{"formula": "half-monolayer (2×1) phase of O in triply coordinated sites on Mo(110)", "case": "C atom (in C3H9Si; bonded to 3 H and Si; one of 3 alike) of reacted SiHMe3 (split into C3H9Si (on O) and H (on Mo)), adsorbed at a surface density of 0.89 × 10¹⁴ per cm²", "xc": "RPBE ΔSCF on r2SCAN+rVV10 geometries", "remark": "not checked against measurements; other products may be lower", "core-level C 1s binding-energy shift (relative to C bonded to 3 H and Si in gaseous SiHMe3, after adding the adsorbate-free surface's work function) [eV]": -0.79}
{"formula": "ScSn2", "sg": "No. 141", "case": "at the r2SCAN equilibrium geometry", "xc": "HSE06 + Boltzmann transport with a constant mean free path", "remark": "the same calculation in r2SCAN missed its lab check; so anisotropic that a polycrystal's value can lie far from the mean", "ordinary weak-field Hall coefficient at 295 K (negative if electron-like) (field along a) [×10⁻¹⁰ m³/C]": -2.29, "ordinary weak-field Hall coefficient at 295 K (negative if electron-like) (field along c) [×10⁻¹⁰ m³/C]": -0.995, "ordinary weak-field Hall coefficient at 295 K (negative if electron-like) (averaged over directions) [×10⁻¹⁰ m³/C]": -1.86}
{"formula": "Si–Ge bond oxidation in SiHF2-GeH3 (SiGe cluster model) by aqueous H2O2", "case": "stepwise oxidation mechanism, 3 additional explicit waters, etchant concentration 1 mol/L", "xc": "ωB97M-V/C-PCM//B3LYP-D4", "remark": "this method missed its lab check; the change with temperature is unreliable; ωB97M-V's barriers for Ge and SiGe are far above those from measured etch rates", "log10 of the Eyring rate per bond in s⁻¹ (80 °C, 1 mol/L of etchant)": 1.3}
{"formula": "gas-phase reaction Bi(NHMe)3 → BiH(NHMe)2 + HN=CH2", "xc": "CCSD(T)//PBE0-D3(BJ)", "remark": "not checked against measurements", "reaction enthalpy at 298 K [kJ/mol]": 103.2}
{"formula": "Cu(100) with its terrace covered by 1.0 Br per nm²", "case": "etch step *CuBr + *Br → CuBr2(g) (the Cu is an adatom, and takes Br from the terrace), surface unit cell of 1.01 nm²", "xc": "rev-vdW-DF2//r2SCAN+rVV10", "remark": "not checked against measurements; its electronic state is in doubt; the open-shell product is less sure", "reaction energy (to the separated products) [eV]": 3.38, "desorption energy of the gaseous product [eV]": 3.29}
{"formula": "TiO2 crystallized in the anatase phase", "case": "C2/m phase, (101) film, biaxial strain of +2%", "xc": "GGA-PBEsol", "remark": "not checked against measurements", "lowest zone-center optical phonon (24-atom cell, no LO-TO splitting) [cm-1]": 57, "highest zone-center optical phonon (24-atom cell, no LO-TO splitting) [cm-1]": 791}
{"formula": "the gas-phase dissociative electron attachment e⁻ + CF3OCHF2 → CF3OCHF + F⁻", "case": "parent molecule: difluoromethyl trifluoromethyl ether", "xc": "B2GP-PLYP-D3(BJ)//ωB97X-D3(BJ)", "remark": "not checked against measurements", "thermochemical threshold energy at 0 K [eV]": 1.81}
{"formula": "dissociation of SiCl2(NH2)⁻ into SiCl(NH2)⁻ and Cl in the gas phase", "xc": "ωB97M-V//ωB97X-D3(BJ)", "remark": "not checked against measurements", "dissociation energy at 0 K [eV]": 4.86}